Calculated properties

Q: What does r²SCAN+rVV10 give for the reaction SiH3(NiPr2) → SiH3* + NiPr2* (dissociative adsorption) on clean (111) surface of Al (1.10 nm² cell)?
A: The zero-point energy correction to the activation energy from the adsorbed state is -0.05 eV, the ZPE correction to the transition state energy, referenced to the separated reactants is -0.06 eV, the zero-point correction to E_ads before reaction is -0.02 eV and the zero-point energy correction to the reaction energy from the separated reactants to the product is -0.08 eV.

Task: estimate the r²SCAN+rVV10 result for the etch step (*Ge)2(*GeH)GeH + HF(g) → (*Ge)2GeHF + *GeH2 (HF breaking the Ge-Ge dimer bond) on Ge(100)(2×1) with two H atoms per dimer (one on each Ge) (1.28 nm² cell).
Answer: ZPE correction to the activation energy from the adsorbed state -0.05 eV

Task: estimate the r²SCAN+rVV10 result for the reaction O-Ti(OMe)3* + H2O → O-Ti(OH)(OMe)2* + MeOH (co-reactant's ligand exchange; following O-H* + Ti(OMe)4 → O-Ti(OMe)3* + MeOH; the grafted Ti is bonded to one O and one OH of the surface) on α-cristobalite SiO2(101) with 4.9 single silanols per nm² (1.63 nm² cell).
Answer: zero-point energy correction to the activation barrier from the adsorbed state -0.08 eV, ZPE correction to the TS energy (relative to separated reactants) 0.04 eV, zero-point correction to the adsorption energy of the unreacted molecule 0.12 eV and zero-point energy correction to the reaction energy (separated reactants to separated products) 0.05 eV

Task: estimate the r²SCAN+rVV10 result for the reaction WF6 → WF5* + F* (dissociative adsorption) on unterminated amorphous InGaZnO4 (1.16 nm² cell) (remark: one patch of a glass that a learned potential made; other bonds change too).
Answer: zero-point correction to the activation barrier (from the start of the path) -0.02 eV, ZPE correction to the TS energy (relative to separated reactants) 0.03 eV and zero-point correction to the reaction energy from the separated reactants to the product 0.02 eV

Task: estimate the r²SCAN+rVV10 result for the reaction AlCl3(g) + H* → AlCl2* + HCl(g) (exchange with a surface group; the molecule's Cl atom bonds to the surface group's H atom, and the rest of the molecule stays on the surface) at a surface N adatom on InN (0001) growth surface, 2×2, with N adatoms and H surface coverage (1.30 nm² cell) (remark: the saddle may be that of another motion).
Answer: zero-point energy correction to the activation energy from the adsorbed state -0.12 eV and ZPE correction to the transition state energy, referenced to the separated reactants -0.09 eV

Task: estimate the r²SCAN+rVV10 result for the etch step (*N)SiF3 + Cl2(g) → *NCl + SiClF3(g) (Cl2 breaking the last Si-N back bond; once the site has reacted with 2 HF; the site also has a dative bond) on β-Si3N4(0001) with 6.0 × 10¹⁴ NH2/cm² and 6.0 × 10¹⁴ NH/cm² (1.50 nm² cell) (remark: other bonds change too; the reference surface relaxed to a lower form).
Answer: ZPE correction to the activation energy from the adsorbed state -0.02 eV, zero-point energy correction to the TS energy with respect to the isolated reactants 0.00 eV and zero-point energy correction to the reaction energy from separated reactants to separated products 0.00 eV

Task: estimate the r²SCAN+rVV10 result for the reaction SiH3* → SiH2* + H* (decomposition of an adsorbed fragment; the group's H moves to a surface Ga atom that is two bonds from its site, and its Si atom bonds to a surface As atom that is three or more bonds from its site) at two bonded surface atoms (Ga-SiH3 and As-H) on otherwise clean GaAs(110) surface (1.35 nm² cell).
Answer: E_ZPE(TS) − E_ZPE(initial state) -0.07 eV and zero-point energy correction to the reaction energy -0.01 eV

Task: estimate the r²SCAN+rVV10 result for the etch step *Al + *OH + HI(g) → *Al-I + H2O(g) (HI turning OH into H2O) on α-Al2O3(0001) covered by 5.1 terminal OH and 5.1 bridging OH groups per nm² (1.37 nm² cell) (remark: the saddle covers only a later part of the step; the saddle may be that of another motion).
Answer: zero-point correction to the activation barrier (from the start of the path) 0.01 eV and zero-point energy correction to the TS energy with respect to the isolated reactants 0.16 eV